DFT results

With r2SCAN+rVV10, we obtain for C10H17N3O4 in P21, monoclinic an average QTAIM charge of C of 0.57 e, an average QTAIM charge of H of 0.19 e, an average QTAIM charge of O of -1.26 e and an average QTAIM charge of N of -1.31 e. Calculations on NpSe6Tl3U2 in C2/m, monoclinic with r2SCAN+rVV10 yield an average QTAIM charge of Tl of 0.55 e, an average QTAIM charge of U of 1.81 e, an average QTAIM charge of Np of 1.74 e and an average QTAIM charge of Se of -1.17 e. Calculations on Ba2Sb4Sn2Sr in C2/m, monoclinic with r2SCAN+rVV10 yield an average QTAIM charge of Ba of 1.31 e, an average QTAIM charge of Sr of 1.39 e, an average QTAIM charge of Sn of 0.10 e and an average QTAIM charge of Sb of -1.05 e. Calculations on AlRu5Si4 in P4/mmm, tetragonal with DFT (r2SCAN) yield an average QTAIM charge of Ru of -1.08 e, an average QTAIM charge of Al of 2.11 e and an average QTAIM charge of Si of 0.82 e. Calculations on AgAuCaMg in F-43m, cubic with DFT (r2SCAN) yield an average QTAIM charge of Ca of 1.37 e, an average QTAIM charge of Mg of 1.48 e, an average QTAIM charge of Ag of -1.08 e and an average QTAIM charge of Au of -1.77 e. With r2SCAN+rVV10, we obtain for Bi3Pt in Im-3, cubic an average QTAIM charge of Pt of -0.85 e and an average QTAIM charge of Bi of 0.28 e. With DFT (r2SCAN), we obtain for B6Ce5Mn2 in R-3m, rhombohedral an average QTAIM charge of Ce of 0.70 e, an average QTAIM charge of Mn of -0.06 e and an average QTAIM charge of B of -0.56 e. Calculations on Ag2ZnAl in Pmm2 with DFT (r2SCAN) yield an average QTAIM charge of Ag of -0.54 e, an average QTAIM charge of Zn of 0.03 e and an average QTAIM charge of Al of 1.05 e. Calculations on MgRb2Te4Th in P2/m, monoclinic with r2SCAN+rVV10 yield an average QTAIM charge of Rb of 0.77 e, an average QTAIM charge of Mg of 1.64 e, an average QTAIM charge of Th of 2.08 e and an average QTAIM charge of Te of -1.32 e. With r2SCAN+rVV10, we obtain for C6H8AgN3O2 in P21, monoclinic an average QTAIM charge of Ag of 0.54 e, an average QTAIM charge of C of 0.66 e, an average QTAIM charge of O of -1.29 e, an average QTAIM charge of N of -1.26 e and an average QTAIM charge of H of 0.23 e. Calculations on Co5ScTi4 in P4/mmm, tetragonal with DFT (r2SCAN) yield an average QTAIM charge of Sc of 1.44 e, an average QTAIM charge of Ti of 1.33 e and an average QTAIM charge of Co of -1.35 e. Calculations on Br2F10Si in P21/c, monoclinic with r2SCAN+rVV10 yield an average QTAIM charge of Si of 3.41 e, an average QTAIM charge of Br of 1.64 e and an average QTAIM charge of F of -0.67 e. With DFT (r2SCAN), we obtain for Ge5La12Sn in Immm, orthorhombic an average QTAIM charge of La of 0.86 e, an average QTAIM charge of Sn of -2.07 e and an average QTAIM charge of Ge of -1.65 e. Calculations on Au2PdZn in I4/mmm, tetragonal with DFT (r2SCAN) yield an average QTAIM charge of Pd of -0.18 e, an average QTAIM charge of Au of -0.24 e and an average QTAIM charge of Zn of 0.66 e. Calculations on Hf3Ra4S10 in I4/mmm, tetragonal with r2SCAN+rVV10 yield an average QTAIM charge of Ra of 1.57 e, an average QTAIM charge of Hf of 2.25 e and an average QTAIM charge of S of -1.30 e. With DFT (r2SCAN), we obtain for B2FeRu5Ta2 in P4/mbm, tetragonal an average QTAIM charge of Ta of 1.48 e, an average QTAIM charge of Fe of 0.50 e, an average QTAIM charge of Ru of -0.57 e and an average QTAIM charge of B of -0.29 e. Calculations on AlTh in Cmcm, orthorhombic with DFT (r2SCAN) yield an average QTAIM charge of Th of 1.08 e and an average QTAIM charge of Al of -1.08 e. Calculations on YRh2In in Fm-3m with DFT (r2SCAN) yield an average QTAIM charge of Y of 1.65 e, an average QTAIM charge of Rh of -0.99 e and an average QTAIM charge of In of 0.34 e. Calculations on C2Sb2Sc3Zr in P3m1, trigonal with DFT (r2SCAN) yield an average QTAIM charge of Sc of 1.63 e, an average QTAIM charge of Zr of 1.69 e, an average QTAIM charge of C of -2.24 e and an average QTAIM charge of Sb of -1.06 e. Calculations on Gd11In9Ni4 in Cmmm, orthorhombic with DFT (r2SCAN) yield an average QTAIM charge of Gd of 1.27 e, an average QTAIM charge of Ni of -1.23 e and an average QTAIM charge of In of -1.00 e. Calculations on Ag6BaGa2 in P4/mmm, tetragonal with DFT (r2SCAN) yield an average QTAIM charge of Ba of 1.28 e, an average QTAIM charge of Ag of -0.18 e and an average QTAIM charge of Ga of -0.11 e. Calculations on Sc3SbS in C2/c with DFT (r2SCAN) yield an average QTAIM charge of Sc of 1.20 e, an average QTAIM charge of Sb of -1.88 e and an average QTAIM charge of S of -1.73 e. With r2SCAN+rVV10, we obtain for Ba6SbSe4 in Cmcm, orthorhombic an average QTAIM charge of Ba of 1.32 e, an average QTAIM charge of Sb of -1.92 e and an average QTAIM charge of Se of -1.46 e. Calculations on Ac2O6Se in Fm-3m, cubic with DFT (r2SCAN) yield an average QTAIM charge of Ac of 2.33 e, an average QTAIM charge of Se of 2.85 e and an average QTAIM charge of O of -1.25 e.